Calculated properties

ZrO2:(Mg,Mo) in the polar Pca2₁ phase, on 3.12% and 3.12% of cation sites respectively, fully relaxed, one Zr30MgMoO64 special quasirandom structure (SQS), single-domain, x_1 along the long axis and x_3 along P, with P referenced to fluorite | PBEsol (remark: not checked against measurements) | C44: 77 GPa | C55: 77 GPa | C66: 112 GPa
OH-terminated a-InGaZnO4 (rearranged) after substitution of Br for 3.4 OH per nm², removal of one surface atom as ZnBr2(g), lateral cell area of 1.16 nm² | r2SCAN+rVV10 (remark: not checked against measurements; a rebuilt layer, which a real surface needn't reach; an upper bound; one patch of a glass that a learned potential made) | E_rem, lowest value among the sites found, any ligands sourced from the surface: 4.11 eV
the gas-phase reaction SiF3(StBu) → SiF3 + StBu | a collision-limit estimate on r2SCAN-D4//PBE0-D3(BJ) (remark: not checked against measurements) | log10 of the upper-bound first-order rate constant (s⁻¹) in the high-pressure limit at 200 °C: -22.5 | log10 of the upper-bound first-order rate constant (s⁻¹) in the high-pressure limit at 300 °C: -15.2 | log10 of the upper-bound first-order rate constant (s⁻¹) in the high-pressure limit at 400 °C: -10.1
interstitial Zn atom in hydrogenated amorphous carbon (a-C:H) containing 36 at.% H, charge state q = 0, arithmetic mean over cells | r2SCAN+rVV10 on r2SCAN geometries (remark: not checked against measurements; the glass is a bond-switching model; a lower path may be missing) | E_m for migration 10 Å away from the lowest-energy site: 2.10 eV
amorphous indium gallium zinc oxide with an atomic ratio of In:Ga:Zn = 1:1:4, O atom (bonded to 4 Zn at 1.92 to 1.99 Å), quenched sample no. 2, free of defects | r2SCAN (remark: such values missed their lab check; a learned potential made the glass) | C_Q(¹⁷O): -0.56 MHz | asymmetry η_Q of the quadrupole coupling tensor: 0.42
single Sb adatom on freestanding single-layer h-BN with an B-centred tetravacancy (central B and its three neighbours removed), adatom at its adsorption site, supercell with 68 sheet atoms | HSE06+rVV10 on r2SCAN+rVV10 geometries | absolute HOMO level on the vacuum scale, atom side: -5.20 eV | energy of the lowest unoccupied state referenced to the atom-side vacuum level: -3.31 eV
Ru(0001) surface with a 1/4 ML p(2×2) oxygen adlayer in hcp hollow sites, C atom (bonded to 3 H and N; C-N 1.46 Å; one of 4 alike) of intact adsorbed ZrCp(NMe2)3, adsorption density 0.99 nm⁻² | PBEsol ΔSCF on r2SCAN+rVV10 geometries (remark: not checked against measurements) | C 1s binding energy shift relative to C bonded to 3 H and N in gas-phase CpZr(NMe2)3, with the work function of the adsorbate-free surface added: -0.27 eV
amorphous SiO2 with 4.1 OH/nm², reaction Ru(chd)(CO)3 → Ru(chd)(CO)2* + CO (Ru(chd)(CO)3 = tricarbonyl(1,3-cyclohexadiene)ruthenium) at a full inhibitor layer of (dimethylamino)trimethylsilane (bound by SiMe3(NMe2) + H* → SiC3H9* + C2H7N; 2.8 per nm²), lateral cell area: 1.45 nm² | ωB97M-V//r2SCAN+rVV10 (remark: not checked against measurements; from a constrained structure, not a true saddle; one patch of a glass that a learned potential made; the slab has a lower form) | transition-state energy relative to the separated reactants: 1.25 eV | E_TS − E_IS, with the adsorbed state as initial state (IS): 1.88 eV | E_TS(inhibited) − E_TS(uninhibited), each at its best site: 0.65 eV